Computed values

| crystal | system | functional | remark | result |
|---|---|---|---|---|
| gaseous Ag(O2CH) | name: (formato)silver | ωB97M-V//ωB97X-D3(BJ) | - | positive-ion energy change on relaxing from the neutral's geometry -0.35 eV; negative-ion energy change on relaxing from the neutral's geometry -0.14 eV |
| gaseous WBr3 | name: tungsten tribromide | ωB97M-V//ωB97X-D3(BJ) | a ground state's spin is unsure | positive-ion energy change on relaxing from the neutral's geometry -0.24 eV |
| gaseous InF(NH2) | name: amidofluoroindium | ωB97M-V//ωB97X-D3(BJ) | - | positive-ion energy change on relaxing from the neutral's geometry -1.12 eV; negative-ion energy change on relaxing from the neutral's geometry -0.37 eV |
| gaseous NiPr2 | name: diisopropylaminyl radical | ωB97M-V//ωB97X-D3(BJ) | - | E(cation, rearranged minimum) − E(cation, neutral geometry) -3.64 eV; negative-ion energy change on relaxing from the neutral's geometry -0.17 eV |
| gaseous SiH2(OMe) | name: dihydrido(methoxo)silicon | ωB97M-V//ωB97X-D3(BJ) | - | positive-ion energy change on relaxing from the neutral's geometry -1.09 eV; negative-ion energy change on relaxing from the neutral's geometry -0.71 eV |
| gaseous SiMe3(NC4H8) | name: trimethyl(pyrrolidino)silane | ωB97M-V//ωB97X-D3(BJ) | - | positive-ion energy change on relaxing from the neutral's geometry -0.70 eV |
| gaseous SiMe3(OCH2CF3) | name: trimethyl(2,2,2-trifluoroethoxy)silane | ωB97M-V//ωB97X-D3(BJ) | - | positive-ion energy change on relaxing from the neutral's geometry -0.69 eV |
| gaseous TeH(SMe) | name: hydrido(methanethiolato)tellurium | ωB97M-V//ωB97X-D3(BJ) | - | positive-ion energy change on relaxing from the neutral's geometry -0.56 eV |
| gaseous MoCp(allyl) | name: (allyl)(cyclopentadienyl)molybdenum | ωB97M-V//ωB97X-D3(BJ) | a ground state's spin is unsure | positive-ion energy change on relaxing from the neutral's geometry -0.53 eV; negative-ion energy change on relaxing from the neutral's geometry -0.15 eV |
| gaseous NiCl2(NCMe) | name: (acetonitrile)dichloronickel | ωB97M-V//ωB97X-D3(BJ) | spin-contaminated | positive-ion energy change on relaxing from the neutral's geometry -0.47 eV |
| gaseous CoI(CO)2 | name: dicarbonyliodocobalt | ωB97M-V//ωB97X-D3(BJ) | a ground state's spin is unsure; spin-contaminated; lacks the spin-orbit correction | positive-ion energy change on relaxing from the neutral's geometry -0.14 eV |
| gaseous SnMeEt | name: ethyl(methyl)tin | ωB97M-V//ωB97X-D3(BJ) | - | positive-ion energy change on relaxing from the neutral's geometry -0.35 eV; negative-ion energy change on relaxing from the neutral's geometry -0.06 eV |